* scandium tantalum lead germanide ScTaPb2Ge2 in C2: DFT (PBE) (remark: doubtful: the cell and its end members may not have kept one structure) ScTaGe4–ScTaPb4 mixing energy (F222 endmembers as reference) 90.50 meV/atom